Calculated properties

amorphous InGaZnO4, In atom (bonded to 6 O; 3.56 Å from the defect) at interstitial H (charge -1; as H on metal; nearest metals Zn at 1.7 Å, In at 1.9 Å, Zn at 2.4 Å, In at 3.1 Å and Ga at 3.5 Å) | LAK on r²SCAN geometries (remark: such values missed their lab check, which had only other elements; a learned potential made the glass; usually not the lowest form at this charge; the sign means little, as η is near 1) | quadrupole coupling C_Q of ¹¹⁵In -151 MHz